* Ge2Sc2Se5 [P-3m1, #164]: WC me* 0.23 m_0
* CdZnO2 [Pmc21, #26], under uniaxial strain of +3% in the [001] direction: DFT-LDA mean atomic volume 14 A^3/atom